(La, Al) co-substituted perovskite SrTiO3 (1 La on Sr sites and 1 Al on Ti sites per 4 formula units), most energetically favorable configuration examined, (110) film with 0% biaxial misfit strain, symmetry P1 by r²SCAN+rVV10 (remark: not checked against measurements; for one orientation of the dopants; its symmetry isn't settled) => fraction of O character at the top of the valence band 0.97, fraction of Ti character at the bottom of the conduction band 0.96
α-Al2O3 (R-3c), interstitial In, in the lowest form on its migration path by GGA-PBEsol (remark: not checked against measurements) => lowest eigenvalue of the elastic dipole tensor in charge state +3, with the Fermi level at the VBM (positive for lattice expansion) 19.7 eV, intermediate principal component of the defect elastic dipole in charge state +3, Fermi energy at the valence-band maximum, positive for a defect that expands the host 24.7 eV, largest principal value of the elastic dipole tensor in charge state +3 with the Fermi level at the VBM (positive for lattice expansion) 57.2 eV
H-passivated Ge(100)-2×1 with each dimer atom bonded to one H, butanethiol adsorbed, cell footprint 1.28 nm² by r²SCAN+rVV10 => shortest H(molecule)–H(surface) distance 2.18 Å
elementary step NH3(ads) + O(ads) → NH2(ads) + OH(ads) on tetragonal MoSi2(112) with Si termination by rev-vdW-DF2 (remark: the surface itself rearranges; the barrier may be too low, as DFT didn't follow the whole path) => stretched N-H bond length in the TS geometry (bond breaking) 1.48 Å, H-O bond length in the transition state (forming bond) 1.12 Å, modulus of the imaginary harmonic frequency of the transition structure on a rigid slab 347 1/cm, Q_ads^TS (Bader, net) -1.62 e, ZPE correction to the forward barrier -0.12 eV